Calculations on splitting of chemisorbed NH$_2$ into adsorbed NH and a hydrogen adatom on Al-terminated RuAl(100) with optB88-vdW//rev-vdW-DF2 (remark: the same calculation in rev-vdW-DF2 missed its lab check) yield a transition-state energy relative to the adsorbed reactant of 1.54 eV.
With RPBE + harmonic transition-state theory on rescaled rev-vdW-DF2 geometries and vibrations, we obtain for H out-diffusion at the Si-terminated tetragonal MoSi$_2$(112) surface (the most weakly bound atom of an adsorbed layer of 9.7 H atoms/nm² (8 per cell), with the others left on the surface, from its most stable site up to 2.15 Å deep to that on the surface, no tunneling) (remark: not checked against measurements) a lg(k/s⁻¹) at 200 °C of 9.2, a lg(k/s⁻¹) at 300 °C of 9.9 and a lg(k/s⁻¹) at 400 °C of 10.5.
Calculations on the gas-phase dissociative ionization e⁻ + iPr-fmd → CH3CHNCHNCH(CH3)2⁺ + CH3 + 2 e⁻ (parent molecule: the neutral radical of the N,N'-diisopropylformamidinato ligand) with ωB97M-V//ωB97X-D3(BJ) (remark: not checked against measurements) yield a minimum energy thermochemically required for the reaction at 0 K of 9.50 eV.
Calculations on the reaction [C6H13S]* + Mo(CO)6 → [C6H13S]Mo(CO)5* + CO at a full inhibitor layer of hexanethiol (bound by HexSH + OH* → C6H13S* + H2O; 4.5 per nm²), less one molecule per cell, on amorphous Al2O3 with 7.2 OH per nm² (1.11 nm² cell, gas at 10 Pa) with transition-state theory on optB88-vdW//r2SCAN+rVV10 (remark: not checked against measurements; one patch of a glass that a learned potential made; the slab has a lower form; with estimated vibrations) yield an Arrhenius E$_a$ of the reaction from the adsorbed state at 250 °C of 2.39 eV, a log10(k/s⁻¹) from the adsorbed state at 250 °C of -10.8, a log10 of the back-reaction rate constant in s⁻¹ at 250 °C of 4.9 and a log10 of the reaction probability at 250 °C of -21.3.
Calculations on diffusion of the Ge interstitial or interstitialcy along the Σ19 (331)[1-10] symmetric tilt grain boundary in diamond-cubic Si (charge 0) with r2SCAN (remark: not checked against measurements) yield an energy change on moving the defect from bulk silicon to its segregation site (negative if trapped) of -1.56 eV.
With r2SCAN, we obtain for an N vacancy in the near-interface region of a SiO$_2$/Si$_3$N$_4$ heterostructure (1.8 Å from interface 1 in a-Si$_3$N$_4$, coordinated by 3 Si) (remark: one site in one model; shallow levels aren't counted; the defect moves or rebonds away from this site) a stable charge state at the VBM of amorphous Si$_3$N$_4$ of 1 e and an equilibrium charge state at E$_F$ = E$_C$ in a-Si$_3$N$_4$ of -1 e.
With transition-state theory on r2SCAN+rVV10, we obtain for the reaction PH3 → PH2* + H* (with the H going to the surface's N, opening one of the surface's Si-N bonds) on NH$_2$/NH-terminated amorphous Si$_3$N$_4$ (4.3 NH$_2$/nm², 4.3 NH/nm²) (10 Pa gas pressure, 1.16 nm² cell) (remark: this method missed its lab check on sticking probabilities; an unconfirmed saddle; its edge-sharing tetrahedra may be unusually reactive; one patch of a glass that a learned potential made; the product can fall back, so it assumes a further step that takes 1 s; the saddle may be that of another motion; the slab has a lower form; with estimated vibrations) a log₁₀ of the net reaction rate per surface site (s⁻¹) at 150 °C, side reactions ignored of -13.0, a log₁₀ of the net reaction rate per surface site (s⁻¹) at 250 °C, side reactions ignored of -12.7, a log₁₀ of the net reaction rate per surface site (s⁻¹) at 350 °C, side reactions ignored of -12.5 and a log₁₀ of the net reaction rate per surface site (s⁻¹) at 450 °C, side reactions ignored of -12.3.
With r2SCAN, we obtain for an In atom (with a share of the trapped electrons; neighbours O at 2.13, 2.14 and 2.29 Å; nearest metal In at 2.92 Å; 2.65 Å from the defect) at interstitial H (charge -1; as a hydroxyl; nearest metals Zn at 2.4 Å, Ga at 2.6 Å, In at 2.6 Å, In at 2.7 Å and Ga at 2.9 Å) in a-InGaZnO$_4$ at a low density of 5.24 g/cm³ (remark: a learned potential made the glass; metals trap two of the electrons, and in HSE06 such forms are almost never as stable as charge +1) an increase in s-electron count within the atomic sphere relative to the same atom without the defect of 0.22.
With transition-state theory on rev-vdW-DF2//r2SCAN+rVV10, we obtain for the reaction O-InMe2* + H2O → O-InMe(OH)* + CH4 (co-reactant's ligand exchange; following O-H* + InMe3 → O-InMe2* + CH4; the grafted In is bonded to one O and one OH of the surface) on hydroxylated rutile SnO$_2$(110) with 4.7 terminal OH and 4.7 μ-OH per nm² (1.29 nm² supercell) (remark: r2SCAN+rVV10 missed its lab check on barriers; a lower path may exist; sensitive to the slab's thickness) a log10(rate/s⁻¹) per free site from the gas at 1 Torr, 100 °C of -2.9, a log10(rate/s⁻¹) per free site from the gas at 1 Torr, 200 °C of -1.7, a log10(rate/s⁻¹) per free site from the gas at 1 Torr, 300 °C of -1.0, a log10(rate/s⁻¹) per free site from the gas at 1 Torr, 400 °C of -0.4, a log10 of the rate constant in s⁻¹ from the adsorbed state at 100 °C of -0.7 and a log10 of the rate constant in s⁻¹ from the adsorbed state at 200 °C of 2.3.
Calculations on an O atom (bonded to 1 In and 2 Zn; to 1 In and 3 Zn without the defect; 3.76 Å from the defect) at interstitial H (charge +1; as a hydroxyl; nearest metals Zn at 2.5 Å, In at 2.6 Å, Ga at 2.7 Å, In at 2.8 Å and Zn at 2.9 Å) in amorphous In-Ga-Zn-O (In:Ga:Zn = 1:1:4) with HSE06 on r2SCAN geometries (remark: such values missed their lab check; a learned potential made the glass) yield a ¹⁷O quadrupolar coupling constant C_Q of 5.65 MHz.
With r2SCAN+rVV10//rev-vdW-DF2, we obtain for the reaction AlH2(Me-amd)* → AlH2* + Me-amd* on Al/Rh-terminated RhAl(110) (Me-amd: N,N'-dimethylacetamidinate) (remark: the same calculation in rev-vdW-DF2 missed its lab check; only an estimate, as no saddle converged; further bonds break past the saddle) a transition-state energy relative to the adsorbed reactant of 2.10 eV and a transition-state energy referenced to the vapor-phase reactant of -1.80 eV.
With HSE06, we obtain for strontium substituting for silicon in zinc-blende SiC an emission bandwidth at 300 K for electron capture by a center of charge +1 of 0.39 eV.